DFT (r2SCAN) predicts that a (1 0 0)-oriented surface of tetragonal TiAl in P4/nmm, no. 129 (5.6 Å film) has a surface formation energy of 1.63 J/m².
DFT (r2SCAN) predicts that the (110) surface of TaTiRu2 in P4/mmm (6.6 Å film) has a D(E) averaged from about 0.2 eV below to about 0.2 eV above EF of 0.735 states/eV per atom.
DFT-PBE gives orthorhombic TiWTaC3 in Imm2, no. 44 a D(E) averaged from about 0.4 eV below to about 0.4 eV above EF of 0.354 states/eV per atom.
PET-OMat-S+D3(BJ) (machine-learned potential) predicts that a 2D form of monoclinic ThTe2I2 in C2/m, no. 12 (3 layers) has a cleaving energy of 0.30 J/m².
When bulk MgCl2 (R-3m) is measured, the band gap is 9.2 eV. hybrid DFT (HSE06) gives a 2D form of orthorhombic MgCl2 in Pmma, no. 51 (1 layer) a computed energy band gap of 6.07 eV.
rev-vdW-DF2 gives a sheet of 2H-WS2 in P63/mmc (2 layers) a cleaving energy of 0.38 J/m².
rev-vdW-DF2 gives orthorhombic CrAlO2Cl2 in Pmm2, no. 25 an average volume per atom of 15.4 Å3/atom.
DFT-PBE gives a 2D form of orthorhombic SnGeS2 in Pmc21, no. 26 (4 layers) (remark: doubtful) an electron affinity χ of 3.18 eV.